CoGeO₆Sr₂ in P4/mmm by DFT (r2SCAN) → maximum local moment m_max 1.99 μ_B, saturation magnetization 0.00 T, absolute spin polarisation at the Fermi level 0.00 %, E(lowest non-FM order) − E(FM) -5 meV per magnetic atom
Ca₃La₂O₁₄Sb₃ in C2/m by DFT (r2SCAN) (remark: the magnetic order is undecided) → maximum local moment m_max 0.20 μ_B, saturation magnetization 0.04 T, absolute spin polarisation at the Fermi level 96 %, E(lowest non-FM order) − E(FM) 1 meV per magnetic atom
MnFeCo2 in Fm-3m by DFT (r2SCAN) → maximum local moment m_max 3.14 μ_B, saturation magnetization 2.31 T, absolute spin polarisation at the Fermi level 29 %, E(lowest non-FM order) − E(FM) 259 meV per magnetic atom
CrFe₇Mo₁₂O₄₈ in R3 by r2SCAN+U (remark: the magnetic order is undecided) → maximum local moment m_max 4.04 μ_B, saturation magnetization 0.12 T, E(lowest non-FM order) − E(FM) -7 meV per magnetic atom
AlO₃Ti in P-1 by r2SCAN+U → maximum local moment m_max 0.68 μ_B, saturation magnetization 0.00 T, E(lowest non-FM order) − E(FM) -1 meV per magnetic atom
TlNiAlBr6 in P-1 by DFT (r2SCAN) (remark: the magnetic order is undecided) → maximum local moment m_max 1.57 μ_B, saturation magnetization 0.08 T, E(lowest non-FM order) − E(FM) -2 meV per magnetic atom
CuPd₇S₈ in P-4 by DFT (r2SCAN) → maximum local moment m_max 0.22 μ_B, saturation magnetization 0.00 T, absolute spin polarisation at the Fermi level 0.00 %, E(lowest non-FM order) − E(FM) -10 meV per magnetic atom
AgCoTe4 in P21/c by r2SCAN+rVV10 → maximum local moment m_max 0.79 μ_B, saturation magnetization 0.03 T, absolute spin polarisation at the Fermi level 50 %, E(lowest non-FM order) − E(FM) 19 meV per magnetic atom
BiOTi₂ in Cmcm by DFT (r2SCAN) (remark: the magnetic order is undecided) → maximum local moment m_max 0.19 μ_B, saturation magnetization 0.00 T, absolute spin polarisation at the Fermi level 0.00 %, E(lowest non-FM order) − E(FM) -5 meV per magnetic atom
Co₃Ir₇ in C2/m by DFT (r2SCAN) → maximum local moment m_max 1.97 μ_B, saturation magnetization 0.00 T, absolute spin polarisation at the Fermi level 0.00 %, E(lowest non-FM order) − E(FM) -44 meV per magnetic atom
Ce₆NbO₁₂ in R-3 by DFT (r2SCAN) (remark: the magnetic order is undecided) → maximum local moment m_max 0.77 μ_B, saturation magnetization 0.20 T, absolute spin polarisation at the Fermi level 100 %, E(lowest non-FM order) − E(FM) 2 meV per magnetic atom
PdSc15O16(SeO3)8 in P1 by DFT (r2SCAN) (remark: the magnetic order is undecided) → maximum local moment m_max 0.59 μ_B, saturation magnetization 0.01 T
Co2TiGa in Fm-3m by DFT (r2SCAN) → maximum local moment m_max 1.17 μ_B, saturation magnetization 0.00 T, absolute spin polarisation at the Fermi level 0.00 %, E(lowest non-FM order) − E(FM) -41 meV per magnetic atom; vs experimental value: saturation moment per atom = 0.2 μB (L2_1)
CrMg₂N₃ in P-1 by DFT (r2SCAN) → maximum local moment m_max 1.08 μ_B, saturation magnetization 0.20 T, absolute spin polarisation at the Fermi level 100 %, E(lowest non-FM order) − E(FM) 69 meV per magnetic atom
Cr₇O₃₂OsPb₈ in P1 by DFT (r2SCAN) → maximum local moment m_max 0.65 μ_B, saturation magnetization 0.00 T, E(lowest non-FM order) − E(FM) -1 meV per magnetic atom
Mg₁₁Ni₂₄O₃₆V in Cmmm by r2SCANh (remark: the magnetic order is undecided) → maximum local moment m_max 2.23 μ_B, saturation magnetization 0.05 T, E(lowest non-FM order) − E(FM) -80 meV per magnetic atom